DFT results

Within PBEsol at r2SCAN's lattice, substitutional N adjacent to a F interstitial defect (N_{Si}–Fᵢ) in Si (charge 0, C1 but nearly Cs symmetry, local vibrational mode: the highest of 3, mainly a stretch of Si-F) is found to have a vibrational wavenumber in the harmonic approximation using a cell with 64 sites and a single k point of 791 cm^-1.
Within r2SCAN+rVV10, the band of the rock of CH3 bonded to Si (mixed with the bend of OH bonded to Si; antisymmetric Si-C stretch of CH3 bonded to Si; the highest in wavenumber of 3 such; 11 modes per cell) on amorphous SiO₂ with 2.1 OSiMe3/nm² and 2.1 OH/nm² (1.5 nm² per periodic cell) (remark: such values missed their lab check in r2SCAN+rVV10; one small patch, and a learned potential made the glass) is found to have an ω_harm (intensity-weighted mean) of 867 cm^-1 and an ω_harm (D in place of H) of 747 cm^-1.